Simulation summary

DFT (PBEsol) gives the (010) surface of PdNiSi2 (Pmc21) (17.8 Å film) an average DOS within approximately ±0.2 eV of the Fermi level of 0.424 states/eV per atom. DFT (PBE) gives a (11-20) film of Ag (about 7 Å thick) (remark: doubtful: the k-mesh, or the interpolation on it, may be too coarse) an average DOS within approximately ±0.2 eV of the Fermi level of 0.252 states/eV per atom. PW91 predicts that the (110) face of rock salt hafnium monocarbide (film thickness 11.5 Å) has an average DOS within approximately ±0.2 eV of the Fermi level of 0.356 states/eV per atom. DFT-LDA gives the (10-10) surface of SmTe (P63/mmc) (3.8 Å film) an average DOS within approximately ±0.2 eV of the Fermi level of 5.477 states/eV per atom, a spin polarization around the Fermi energy of 99.07 % and a maximum site-projected spin moment of 5.621 μ_B. DFT-LDA predicts that In₄Sn intermetallic (C2/m, monoclinic) has an average DOS within approximately ±0.2 eV of the Fermi level of 0.453 states/eV per atom. optB88-vdW predicts that the (001) face of Al (aluminium) (Fm3̄m, cubic) (film thickness 10.0 Å) (remark: doubtful) has an average DOS within approximately ±0.2 eV of the Fermi level of 0.450 states/eV per atom. DFT (PBEsol) predicts that the (001) face of hafnium tantalum germanide (HfTa₂Ge₆) (C222, orthorhombic) (film thickness 20.5 Å) has an average DOS within approximately ±0.2 eV of the Fermi level of 0.480 states/eV per atom. DFT (PBEsol) predicts that NiAgIn intermetallic (P3m1, trigonal) has an average DOS within approximately ±0.2 eV of the Fermi level of 0.487 states/eV per atom, a Voigt–Reuss–Hill shear modulus of 24.80 GPa, an E_Hill of 69.88 GPa, a C11 of 197.1 GPa, a C12 of 110.8 GPa and a C13 of 87.15 GPa.